When Al₇P₂As₃Bi₂ [R3m] (biaxially strained by +1.6% in the (0001) plane) is calculated with DFT-HSE06, the computed band gap is 0.39 eV. We ran DFT-r2SCAN on BaIn₄As₂ [C2/m] and found that its volume is 28.6 Å³/atom.